Q: What does PBE give for GeSi13 (R3m) (-2% axial strain in the [1-100] direction)?
A: The theoretical bandgap energy is 0.29 eV.